First-principles data

Li2BaCrO4 (I-42m), in the unit cell of Li2SrCrO4; SevenNet-l3i5 (machine-learned potential); bulk modulus 109 GPa
Fr2TiH6 (P-3m1); HSE; bulk modulus 11 GPa
RbLiIrF6 (P312); GGA-PBEsol; bulk modulus 26 GPa
Ta2ReS6 (Cm); r2SCAN+D3(BJ); bulk modulus 58 GPa
FeNi5Pd (Imm2); SevenNet-0 (machine-learned potential); bulk modulus 205 GPa
RhTeBr (P3m1); r2SCAN+rVV10; bulk modulus 33 GPa
Hf4CrC2Te (P-6m2); PET-OMat-S (machine-learned potential); bulk modulus 126 GPa
Ca3N2 (P63/mmc); PET-OMAD-S (machine-learned potential); bulk modulus 70 GPa
ZrCdAl2 (P4/mmm), in the unit cell of ZrGaAl2; HSE; bulk modulus 142 GPa
Hg3Zn2STe4 (R3m); Stillinger-Weber (force field); bulk modulus 48 GPa
SnSi8C (R3m); r²SCAN; bulk modulus 92 GPa
Rb2Ag2HfTe4 (C2/m); PET-OMat-S (machine-learned potential); bulk modulus 25 GPa
CaCuBi (F-43m); PET-OMat-S (machine-learned potential); bulk modulus 51 GPa
Ca2NbN3 (C2/c); PET-MAD-S 1.6 (machine-learned potential); bulk modulus 87 GPa
NbCo2Ag (Fm-3m); PET-OMat-S (machine-learned potential); bulk modulus 184 GPa
MgSnBr6 (R-3); HSE; bulk modulus 22 GPa